Q: What does rev-vdW-DF2 give for CuCl adsorbed on Al-terminated θ-CuAl2(001) precovered with 6.8 CH3 per nm² (1.46 nm² cell) (remark: this method missed its lab check on clean surfaces; the surface itself rearranges; the layer rearranges into a higher form than its reference, and a lower one may exist; an adsorbed state may be short-lived)?
A: The binding energy to the surface (negative if bound) is -2.88 eV and the ΔΔE_ads vs. clean surface (positive = weaker binding) is 0.44 eV.